formula & symmetry & method & result & lab value \\
\hline
orthorhombic Tl$_{2}$ThSnTe$_{4}$ & Imma & r²SCAN+rVV10 & theoretical density 7.41 g/cc; decomposition energy (negative if stable) 16 meV atom⁻¹; cohesive energy of the solid 3.82 eV/atom & - \\
orthorhombic ScSeBr & Pmmn & r²SCAN+D4 & theoretical density 4.17 g/cc; decomposition energy (negative if stable) 3 meV atom⁻¹ & - \\
rhombohedral Pt$_{3}$CuAl$_{8}$ & R-3m & DFT-LDA & theoretical density 7.31 g/cc; density of states at the Fermi level 0.37 per eV per atom & - \\
molybdite (MoO$_{3}$) & - & r²SCAN+rVV10 & theoretical density 4.83 g/cc; decomposition energy (negative if stable) 24 meV atom⁻¹; cohesive energy of the solid 5.71 eV/atom & density 4.692 g/cm³ (orthorhombic), cohesive energy 5.5367 eV per atom (rhombic, 0 K) \\
trigonal La$_{2}$CCl$_{2}$ & P-3m1 & r²SCAN+D4 & theoretical density 4.54 g/cc & - \\
TiVGaC & P-6m2 & DFT (r2SCAN) & theoretical density 5.96 g/cc; decomposition energy (negative if stable) 5 meV atom⁻¹; cohesive energy of the solid 5.67 eV/atom; density of states at the Fermi level 0.46 per eV per atom & - \\
tetragonal NaLiTe & P4/nmm & r²SCAN+rVV10 & theoretical density 3.55 g/cc; decomposition energy (negative if stable) -20 meV atom⁻¹; cohesive energy of the solid 2.91 eV/atom & - \\
La4Ti3O12 & R-3 & DFT (r2SCAN) & theoretical density 6.32 g/cc; decomposition energy (negative if stable) 9 meV atom⁻¹; cohesive energy of the solid 7.01 eV/atom & - \\